{"formula": "gaseous Co(SiCl3)(CO)2", "case": "name: dicarbonyl(trichlorosilyl)cobalt", "xc": "r2SCAN-D4//ωB97X-D3(BJ)", "remark": "not checked against measurements", "VDE of the anion [eV]": 3.45}
{"formula": "gaseous Ta(SH)3", "case": "name: tris(sulfanyl)tantalum", "xc": "B2GP-PLYP-D3(BJ)//ωB97X-D3(BJ)", "remark": "not checked against measurements", "vertical detachment energy of the rearranged anion [eV]": 1.94}
{"formula": "gaseous HfCl(NMe2)", "case": "name: chloro(dimethylamido)hafnium", "xc": "PBE0-D3(BJ)//ωB97X-D3(BJ)", "remark": "not checked against measurements", "VDE of the anion [eV]": 0.81}
{"formula": "gaseous SiMe3(NCO)", "case": "name: (isocyanato)trimethylsilane", "xc": "ωB97M-V//ωB97X-D3(BJ)", "remark": "not checked against measurements; the ion is at best metastable", "VDE of the anion [eV]": 1.18}
{"formula": "gaseous AcOnBu", "case": "name: butyl acetate", "xc": "ωB97M-V//ωB97X-D3(BJ)", "remark": "not checked against measurements; spin-contaminated; not a one-electron transition, so may not be a spectrum's first strong band; the ion is at best metastable", "vertical photodetachment energy of the anion (loosely associated fragments) [eV]": 3.91}
{"formula": "gaseous RuEt", "case": "name: ethylruthenium", "xc": "ωB97M-V//ωB97X-D3(BJ)", "remark": "not checked against measurements; spin-contaminated", "VDE of the anion [eV]": 0.67}
{"formula": "gaseous CFCl2Br", "case": "name: bromodichlorofluoromethane", "xc": "B2GP-PLYP-D3(BJ)//ωB97X-D3(BJ)", "remark": "not checked against measurements; spin-contaminated", "VDE of the anion [eV]": 3.10}
{"formula": "gaseous RhCp(NMe3)", "case": "name: (cyclopentadienyl)(trimethylamine)rhodium", "xc": "B2GP-PLYP-D3(BJ)//ωB97X-D3(BJ)", "remark": "not checked against measurements; a ground state's spin is unsure; spin-contaminated; an electronic state is unsure; the ion is at best metastable", "VDE of the anion [eV]": 0.04}
{"formula": "gaseous Ir(C5Me5)(CO)", "case": "name: carbonyl(pentamethylcyclopentadienyl)iridium", "xc": "B2GP-PLYP-D3(BJ)//ωB97X-D3(BJ)", "remark": "not checked against measurements", "VDE of the anion [eV]": 1.69}
{"formula": "gaseous Hthd", "case": "name: 2,2,6,6-tetramethyl-3,5-heptanedione (enol)", "xc": "PBE0-D3(BJ)//ωB97X-D3(BJ)", "remark": "not checked against measurements; more diffuse functions might bind the anion more; the ion is at best metastable", "VDE of the anion [eV]": 0.28}
{"formula": "gaseous CoF2Cl", "case": "name: chlorodifluorocobalt", "xc": "B2GP-PLYP-D3(BJ)//ωB97X-D3(BJ)", "remark": "not checked against measurements; not a one-electron transition, so may not be a spectrum's first strong band", "VDE of the anion [eV]": 4.78}
{"formula": "gaseous MoCp(NO)", "case": "name: (cyclopentadienyl)(nitrosyl)molybdenum", "xc": "r2SCAN-D4//ωB97X-D3(BJ)", "remark": "not checked against measurements", "VDE of the anion [eV]": 1.71}